formula  symmetry  case  functional  remark  result
TaVC₂  P4/mmm, #123  -  r²SCAN  -  mean atomic volume 10.2 Å³ per atom
Pb2SnSTeSe  Imm2  -  MACE-MPA-0 (machine-learned potential)  -  formation energy -0.45 eV/atom
Ga₂Al₂BP₅  R3m, #160  -  PET-OMat-S+D3(BJ) (machine-learned potential)  -  lowest zone-centre optic mode frequency (negative when imaginary) 61.29 1/cm
SrIn2I4  C2/m  -2.4% biaxial strain in the (010) plane, other dimensions held  r²SCAN+rVV10  -  mean NN distance 3.195 Å; shortest I–neighbor distance in the first coordination shell 3.199 Å; maximum first-shell I–neighbour separation r_max 3.572 Å
ordered Ag₂AuTa₀.₅Nb₀.₅Se₄  P-4m2, #115  -  mTASK  -  hole conductivity effective mass (directional harmonic mean) 0.615 m₀
VPt₂Se₄Te₂  C2/m, #12  -  r²SCAN+rVV10  -  lowest zone-centre optic mode frequency (negative when imaginary) -62.94 1/cm
Y2TiNbSi2  P-4m2  -  r²SCAN  doubtful: two programs disagree under PBEsol  magnetic moment 0.12 μ_B/atom
YZrSn₄  F-43m, #216  -  r²SCAN  -  calculated density 7.023 g/cm^3; mean NN distance 3.183 Å; lattice constant a 8.525 Å; ⟨d⟩ from the Sn site to its 6 NNs 3.014 Å
Rb₄RuO₄  C2/m, #12  [100]–[010] shear strain: +3.38%  r²SCAN  -  lowest zone-centre optic mode frequency (negative when imaginary) 73.66 1/cm
FePt₂Cd  P4/mmm, #123  -  GGA-PBEsol  -  formation energy -0.26 eV/atom
CaNi₃B  P4mm, #99  -  GGA-PBEsol  -  K_0 145 GPa
YSi₂TaSe₈  I-4m2, #119  -  GGA-PBEsol  doubtful: the gap is so narrow that the bands may be inverted  CBM effective mass 0.18 m₀